Within DFT-r2SCAN, LiYP4O12 (C2/c) is found to have a root mean square displacement (RMSD) of P along the crystallographic a axis at 298 K of 0.072 Å, a u_rms(P) along b at 298 K of 0.076 Å, a r.m.s. amplitude of thermal vibration of P along the c-axis at T = 298 K of 0.079 Å, a root mean square displacement (RMSD) of O along the crystallographic a axis at 298 K of 0.099 Å, a u_rms(O) along b at 298 K of 0.098 Å and a r.m.s. amplitude of thermal vibration of O along the c-axis at T = 298 K of 0.100 Å. BaSnTe2 (P21/c) was studied in r2SCAN+rVV10, where its root mean square displacement (RMSD) of Ba along the crystallographic a axis at 298 K equals 0.149 Å, its u_rms(Ba) along b at 298 K equals 0.144 Å, its r.m.s. amplitude of thermal vibration of Ba along the c-axis at T = 298 K equals 0.124 Å, its root mean square displacement (RMSD) of Sn along the crystallographic a axis at 298 K equals 0.149 Å, its u_rms(Sn) along b at 298 K equals 0.154 Å and its r.m.s. amplitude of thermal vibration of Sn along the c-axis at T = 298 K equals 0.169 Å. Within r2SCAN+U, Al2CrO5 (C2/c) is found to have a root mean square displacement (RMSD) of Al along the crystallographic a axis at 298 K of 0.056 Å, a u_rms(Al) along b at 298 K of 0.059 Å, a r.m.s. amplitude of thermal vibration of Al along the c-axis at T = 298 K of 0.058 Å, a root mean square displacement (RMSD) of Cr along the crystallographic a axis at 298 K of 0.054 Å, a u_rms(Cr) along b at 298 K of 0.047 Å and a r.m.s. amplitude of thermal vibration of Cr along the c-axis at T = 298 K of 0.057 Å. Within r2SCAN+U, Cs2NaCoF6 (C2/m) is found to have a root mean square displacement (RMSD) of Cs along the crystallographic a axis at 298 K of 0.123 Å, a u_rms(Cs) along b at 298 K of 0.125 Å, a r.m.s. amplitude of thermal vibration of Cs along the c-axis at T = 298 K of 0.135 Å, a root mean square displacement (RMSD) of Na along the crystallographic a axis at 298 K of 0.117 Å, a u_rms(Na) along b at 298 K of 0.127 Å and a r.m.s. amplitude of thermal vibration of Na along the c-axis at T = 298 K of 0.112 Å. monoclinic ordered CuGaTe1.5Se0.5 (C2) was studied in r2SCAN+rVV10, where its root mean square displacement (RMSD) of Cu along the crystallographic a axis at 298 K equals 0.124 Å, its u_rms(Cu) along b at 298 K equals 0.124 Å, its r.m.s. amplitude of thermal vibration of Cu along the c-axis at T = 298 K equals 0.126 Å, its root mean square displacement (RMSD) of Ga along the crystallographic a axis at 298 K equals 0.104 Å, its u_rms(Ga) along b at 298 K equals 0.107 Å and its r.m.s. amplitude of thermal vibration of Ga along the c-axis at T = 298 K equals 0.106 Å. rhombohedral BaNi(SeO4)2 (R-3) was studied in r2SCAN+U, where its r.m.s. amplitude of thermal vibration of O along the c-axis at T = 298 K equals 0.115 Å and its rms displacement of O perpendicular to c at 298 K equals 0.099 Å. Within DFT-r2SCAN, SmZnPO (R-3m) is found to have a r.m.s. amplitude of thermal vibration of Sm along the c-axis at T = 298 K of 0.069 Å, an rms displacement of Sm perpendicular to c at 298 K of 0.068 Å, a r.m.s. amplitude of thermal vibration of Zn along the c-axis at T = 298 K of 0.099 Å, an rms displacement of Zn perpendicular to c at 298 K of 0.089 Å, a r.m.s. amplitude of thermal vibration of P along the c-axis at T = 298 K of 0.077 Å and an rms displacement of P perpendicular to c at 298 K of 0.076 Å. orthorhombic Cs2Te2 (Pbam) was studied in r2SCAN+rVV10, where its root mean square displacement (RMSD) of Cs along the crystallographic a axis at 298 K equals 0.158 Å, its u_rms(Cs) along b at 298 K equals 0.149 Å, its r.m.s. amplitude of thermal vibration of Cs along the c-axis at T = 298 K equals 0.168 Å, its root mean square displacement (RMSD) of Te along the crystallographic a axis at 298 K equals 0.160 Å, its u_rms(Te) along b at 298 K equals 0.148 Å and its r.m.s. amplitude of thermal vibration of Te along the c-axis at T = 298 K equals 0.143 Å. Within r2SCAN+rVV10, CsBaPS4 (Pnma) is found to have a root mean square displacement (RMSD) of P along the crystallographic a axis at 298 K of 0.118 Å, a u_rms(P) along b at 298 K of 0.105 Å, a r.m.s. amplitude of thermal vibration of P along the c-axis at T = 298 K of 0.111 Å, a root mean square displacement (RMSD) of S along the crystallographic a axis at 298 K of 0.140 Å, a u_rms(S) along b at 298 K of 0.131 Å and a r.m.s. amplitude of thermal vibration of S along the c-axis at T = 298 K of 0.129 Å. Within DFT-r2SCAN, orthorhombic BaNi2Ge (Pmmn) is found to have a root mean square displacement (RMSD) of Ge along the crystallographic a axis at 298 K of 0.076 Å, a u_rms(Ge) along b at 298 K of 0.087 Å and a r.m.s. amplitude of thermal vibration of Ge along the c-axis at T = 298 K of 0.121 Å. tetragonal LiCu2SbS4 (I-42m) was studied in DFT-r2SCAN, where its r.m.s. amplitude of thermal vibration of S along the c-axis at T = 298 K equals 0.109 Å and its rms displacement of S perpendicular to c at 298 K equals 0.108 Å. Within r2SCAN+rVV10, Ag3VSeS3 (R3m) is found to have a r.m.s. amplitude of thermal vibration of Ag along the c-axis at T = 298 K of 0.199 Å, an rms displacement of Ag perpendicular to c at 298 K of 0.195 Å, a r.m.s. amplitude of thermal vibration of V along the c-axis at T = 298 K of 0.122 Å, an rms displacement of V perpendicular to c at 298 K of 0.119 Å, a r.m.s. amplitude of thermal vibration of Se along the c-axis at T = 298 K of 0.139 Å and an rms displacement of Se perpendicular to c at 298 K of 0.170 Å. Within r2SCAN+U+rVV10, monoclinic CsCrCl3 (C2/c) is found to have a root mean square displacement (RMSD) of Cl along the crystallographic a axis at 298 K of 0.144 Å, a u_rms(Cl) along b at 298 K of 0.142 Å and a r.m.s. amplitude of thermal vibration of Cl along the c-axis at T = 298 K of 0.151 Å. Within DFT-r2SCAN, monoclinic La2MgPdO6 (P21/c) is found to have a root mean square displacement (RMSD) of Pd along the crystallographic a axis at 298 K of 0.053 Å, a u_rms(Pd) along b at 298 K of 0.052 Å, a r.m.s. amplitude of thermal vibration of Pd along the c-axis at T = 298 K of 0.053 Å, a root mean square displacement (RMSD) of O along the crystallographic a axis at 298 K of 0.082 Å, a u_rms(O) along b at 298 K of 0.086 Å and a r.m.s. amplitude of thermal vibration of O along the c-axis at T = 298 K of 0.083 Å. Within DFT-r2SCAN, Y2GaSbO7 (Imma) is found to have a root mean square displacement (RMSD) of Sb along the crystallographic a axis at 298 K of 0.048 Å, a u_rms(Sb) along b at 298 K of 0.049 Å, a r.m.s. amplitude of thermal vibration of Sb along the c-axis at T = 298 K of 0.049 Å, a root mean square displacement (RMSD) of O along the crystallographic a axis at 298 K of 0.071 Å, a u_rms(O) along b at 298 K of 0.074 Å and a r.m.s. amplitude of thermal vibration of O along the c-axis at T = 298 K of 0.072 Å. orthorhombic FeBO3 (Pnma) was studied in r2SCAN+U, where its root mean square displacement (RMSD) of O along the crystallographic a axis at 298 K equals 0.078 Å, its u_rms(O) along b at 298 K equals 0.068 Å and its r.m.s. amplitude of thermal vibration of O along the c-axis at T = 298 K equals 0.069 Å. hexagonal K2ThF6 (P-62m) was studied in DFT-r2SCAN, where its r.m.s. amplitude of thermal vibration of K along the c-axis at T = 298 K equals 0.154 Å, its rms displacement of K perpendicular to c at 298 K equals 0.113 Å, its r.m.s. amplitude of thermal vibration of Th along the c-axis at T = 298 K equals 0.070 Å, its rms displacement of Th perpendicular to c at 298 K equals 0.090 Å, its r.m.s. amplitude of thermal vibration of F along the c-axis at T = 298 K equals 0.115 Å and its rms displacement of F perpendicular to c at 298 K equals 0.121 Å. Within r2SCAN+U, monoclinic MgV2O4 (Cm) is found to have a root mean square displacement (RMSD) of Mg along the crystallographic a axis at 298 K of 0.073 Å, a u_rms(Mg) along b at 298 K of 0.073 Å, a r.m.s. amplitude of thermal vibration of Mg along the c-axis at T = 298 K of 0.068 Å, a root mean square displacement (RMSD) of V along the crystallographic a axis at 298 K of 0.063 Å, a u_rms(V) along b at 298 K of 0.064 Å and a r.m.s. amplitude of thermal vibration of V along the c-axis at T = 298 K of 0.063 Å. Within r2SCAN+U, Mn2GeO4 (Pnma) is found to have a root mean square displacement (RMSD) of O along the crystallographic a axis at 298 K of 0.092 Å, a u_rms(O) along b at 298 K of 0.090 Å and a r.m.s. amplitude of thermal vibration of O along the c-axis at T = 298 K of 0.079 Å. Within r2SCAN+U, inverse spinel CuCo2O4 (Imma) is found to have a root mean square displacement (RMSD) of O along the crystallographic a axis at 298 K of 0.066 Å, a u_rms(O) along b at 298 K of 0.068 Å and a r.m.s. amplitude of thermal vibration of O along the c-axis at T = 298 K of 0.067 Å. Within r2SCAN+rVV10, trigonal Mg3BiSb (P3m1) is found to have a r.m.s. amplitude of thermal vibration of Mg along the c-axis at T = 298 K of 0.136 Å, an rms displacement of Mg perpendicular to c at 298 K of 0.146 Å, a r.m.s. amplitude of thermal vibration of Bi along the c-axis at T = 298 K of 0.110 Å, an rms displacement of Bi perpendicular to c at 298 K of 0.136 Å, a r.m.s. amplitude of thermal vibration of Sb along the c-axis at T = 298 K of 0.108 Å and an rms displacement of Sb perpendicular to c at 298 K of 0.127 Å. orthorhombic Hf2TiN (Immm) was studied in DFT-r2SCAN, where its root mean square displacement (RMSD) of N along the crystallographic a axis at 298 K equals 0.064 Å, its u_rms(N) along b at 298 K equals 0.062 Å and its r.m.s. amplitude of thermal vibration of N along the c-axis at T = 298 K equals 0.073 Å. rhombohedral Rb2K2BeAs2 (R-3m) was studied in r2SCAN+rVV10, where its r.m.s. amplitude of thermal vibration of As along the c-axis at T = 298 K equals 0.151 Å and its rms displacement of As perpendicular to c at 298 K equals 0.173 Å. Within DFT-r2SCAN, NASICON-type AgTi2(PO4)3 is found to have a r.m.s. amplitude of thermal vibration of Ag along the c-axis at T = 298 K of 0.081 Å, an rms displacement of Ag perpendicular to c at 298 K of 0.286 Å, a r.m.s. amplitude of thermal vibration of Ti along the c-axis at T = 298 K of 0.065 Å, an rms displacement of Ti perpendicular to c at 298 K of 0.072 Å, a r.m.s. amplitude of thermal vibration of P along the c-axis at T = 298 K of 0.076 Å and an rms displacement of P perpendicular to c at 298 K of 0.069 Å. orthorhombic Sr2VO4Cl (Pbcm) was studied in DFT-r2SCAN, where its root mean square displacement (RMSD) of Sr along the crystallographic a axis at 298 K equals 0.094 Å, its u_rms(Sr) along b at 298 K equals 0.085 Å, its r.m.s. amplitude of thermal vibration of Sr along the c-axis at T = 298 K equals 0.096 Å, its root mean square displacement (RMSD) of V along the crystallographic a axis at 298 K equals 0.074 Å, its u_rms(V) along b at 298 K equals 0.074 Å and its r.m.s. amplitude of thermal vibration of V along the c-axis at T = 298 K equals 0.077 Å. tetragonal DyPS4 (I41/acd) was studied in DFT-r2SCAN, where its r.m.s. amplitude of thermal vibration of Dy along the c-axis at T = 298 K equals 0.091 Å, its rms displacement of Dy perpendicular to c at 298 K equals 0.101 Å, its r.m.s. amplitude of thermal vibration of P along the c-axis at T = 298 K equals 0.085 Å, its rms displacement of P perpendicular to c at 298 K equals 0.095 Å, its r.m.s. amplitude of thermal vibration of S along the c-axis at T = 298 K equals 0.106 Å and its rms displacement of S perpendicular to c at 298 K equals 0.112 Å. Within DFT-r2SCAN, triclinic Nd2MoO4(SeO3)2 (P-1) is found to have a root mean square displacement (RMSD) of Se along the crystallographic a axis at 298 K of 0.075 Å, a u_rms(Se) along b at 298 K of 0.080 Å, a r.m.s. amplitude of thermal vibration of Se along the c-axis at T = 298 K of 0.080 Å, a root mean square displacement (RMSD) of O along the crystallographic a axis at 298 K of 0.104 Å, a u_rms(O) along b at 298 K of 0.103 Å and a r.m.s. amplitude of thermal vibration of O along the c-axis at T = 298 K of 0.106 Å. Within DFT-r2SCAN, tetragonal BaCu9Si4 (I4/mcm) is found to have a r.m.s. amplitude of thermal vibration of Ba along the c-axis at T = 298 K of 0.071 Å, an rms displacement of Ba perpendicular to c at 298 K of 0.069 Å, a r.m.s. amplitude of thermal vibration of Cu along the c-axis at T = 298 K of 0.080 Å, an rms displacement of Cu perpendicular to c at 298 K of 0.082 Å, a r.m.s. amplitude of thermal vibration of Si along the c-axis at T = 298 K of 0.074 Å and an rms displacement of Si perpendicular to c at 298 K of 0.076 Å. Within DFT-r2SCAN, rhombohedral SrZn(SO4)2 (R-3) is found to have a r.m.s. amplitude of thermal vibration of O along the c-axis at T = 298 K of 0.110 Å and an rms displacement of O perpendicular to c at 298 K of 0.097 Å. Within DFT-r2SCAN, omega-phase Zr is found to have a r.m.s. amplitude of thermal vibration of Zr along the c-axis at T = 298 K of 0.076 Å and an rms displacement of Zr perpendicular to c at 298 K of 0.085 Å. Within DFT-r2SCAN, InGaAl2O6 (C2/c) is found to have a root mean square displacement (RMSD) of Al along the crystallographic a axis at 298 K of 0.067 Å, a u_rms(Al) along b at 298 K of 0.068 Å, a r.m.s. amplitude of thermal vibration of Al along the c-axis at T = 298 K of 0.063 Å, a root mean square displacement (RMSD) of O along the crystallographic a axis at 298 K of 0.079 Å, a u_rms(O) along b at 298 K of 0.082 Å and a r.m.s. amplitude of thermal vibration of O along the c-axis at T = 298 K of 0.074 Å. monoclinic RhAsP (P21/c) was studied in DFT-r2SCAN, where its root mean square displacement (RMSD) of P along the crystallographic a axis at 298 K equals 0.061 Å, its u_rms(P) along b at 298 K equals 0.059 Å and its r.m.s. amplitude of thermal vibration of P along the c-axis at T = 298 K equals 0.060 Å.